First-principles data

## bare NiAl(110), surface Ni atom (bonded to 6 Al and 3 Ni, and to W of the adsorbate; 0.3 Å below the adsorbate-free surface's top heavy atom) beside intact adsorbed WF6, coverage 1.08 per nm²
r²SCAN on r²SCAN+rVV10 geometries results
remark: partly dissociated, with a bond stretched by over 18%; may be in another magnetic state; at best metastable, as a reacted form is lower
ground-state q_Bader(Ni): -1.91 e
atoms-in-molecules (AIM) charge on Ni with the core vacancy present and its charge counted: -1.21 e